Zn₄SeS₃ in P-43m, point defect Ag_Zn, alloy with ordered site occupancies
functional: HSE06 hybrid DFT
distance from the Ag atom to its nearest neighbour, S (charge 0): 2.44 Å
displacement of the Ag atom from the lattice site (charge 0): 0.12 Å
distance from the Ag atom to its nearest neighbour, S (charge -1): 2.47 Å
displacement of the Ag atom from the lattice site (charge -1): 0.12 Å